When the reaction [C4H9S]* + Ru(acac)2(CO)2 → acac* + [C4H9S]Ru(acac)(CO)2 (Ru(acac)2(CO)2 = bis(acetylacetonato)dicarbonylruthenium) at a full inhibitor layer of butanethiol (bound by BuSH → C4H9S* + ½ H2; 6.1 per nm²) on clean Cu(111) surface (1.48 nm² cell) is calculated with rev-vdW-DF2//r²SCAN+rVV10 (remark: not checked against measurements; a structure isn't fully relaxed; a surface atom is drawn up, over an unknown barrier; an inhibitor lifts off the surface, over an unknown barrier; from a constrained structure, not a true saddle), the saddle-point energy relative to the isolated reactants is 3.73 eV and the surface reaction barrier starting from the adsorbed state is 4.09 eV.